- MgZr3N in Pmmm: DFT (PBEsol) density of states within about 0.2 eV of the Fermi level 0.580 states/eV per atom, shear modulus (Hill average) 38.53 GPa, Young's modulus (Hill average) 102.5 GPa, Poisson's ratio (Hill average) 0.330, longitudinal speed of sound in a polycrystal 5.223 km/s, transverse speed of sound in a polycrystal 2.631 km/s
- NbSn2 in I4/mcm: rSCAN density of states within about 0.2 eV of the Fermi level 0.587 states/eV per atom
- Na2BeGeSe3S in P1, (001) in-plane biaxial strain of -0.75%: GLLB-SC calculated smallest direct gap 3.895 eV
- ordered Mg0.75Hg0.25Te in P-43m, +1.5% strain applied along the [001] axis: r2SCAN meta-GGA (remark: without LO-TO splitting) highest zone-center phonon frequency 268 cm-1